{"formula": "Tl4GeSe4", "sg": "#15", "experiment": "Tl4GeSe4 (monoclinic): band gap 1.6 eV", "xc": "r²SCAN+rVV10", "computed bandgap energy [eV]": 1.24}